| Formula | Space group | Case | Theory | Remark | m_e* [m0] |
|---|---|---|---|---|---|
| Pb2BeS2Se | P3m1 | - | r²SCAN | - | 0.59 |
| GeSi5N8 | Pm | (001) biaxial strain, ε = -2% | GGA-PBEsol | - | 0.79 |
| gallium selenide | - | 2D sheet | r²SCAN | - | 0.17 |
| Al2GaN3 | Cm | uniaxially strained by -3.6% along [100] | GLLB-SC | - | 0.29 |
| orthorhombic SnWO4 | - | - | r²SCAN | - | 2.65 |
| Al5InP2As4 | Pmm2 | (010) biaxial strain, ε = -1.2% | r²SCAN | - | 0.30 |
| AlBNAs | P-6m2 | (0001) biaxial strain, ε = +0.5% | SCAN | - | 0.26 |
| As6SSe4Te4 | - | 2D sheet, lattice parameters set to Sb6SSe4Te4 values | GGA-PBEsol | doubtful: a control may not isolate what it is meant to, or may not be quite as described | 0.18 |
| Zr3Si5C8 | P3m1 | uniaxially strained by +2% along [0001] | GGA-PBE | - | 0.85 |
| WMoS4 | P-6m2 | - | PBE+D3(BJ) | - | 0.55 |
| SnSi3O8 | P3m1 | - | r²SCAN | - | 0.79 |
| Na5RbS6 | Amm2 | (010) biaxial strain, ε = +3% | GGA-PBEsol | - | 0.38 |
| Tl3AsSe2S | Cm | - | GGA-PBEsol | - | 0.35 |
| Al2Cu2Se3Te | C2 | uniaxially strained by +1.6% along [100] | GGA-PBEsol | - | 0.11 |
| AsGa2AlN4 | Pm | - | LDA | - | 0.43 |
| AlGa2BN4 | P3m1 | - | LDA | - | 0.33 |